First-principles data

Formula & Symmetry & Method & Result \\
\hline
MgMn2Pd3 intermetallic & P2/m, no. 10 & DFT-r2SCAN & states at the Fermi level per eV per atom of its element (Mn 3d) 0.099; states at the Fermi level per eV per atom of its element (Pd 4d) 0.058 \\
IrGaGe (iridium gallium germanide) & F-43m, no. 216 & DFT-r2SCAN & states at the Fermi level per eV per atom of its element (Ir 5d) 0.63; states at the Fermi level per eV per atom of its element (Ga 4s) 0.081; states at the Fermi level per eV per atom of its element (Ga 4p) 0.33; states at the Fermi level per eV per atom of its element (Ge 4s) 0.11; states at the Fermi level per eV per atom of its element (Ge 4p) 0.41 \\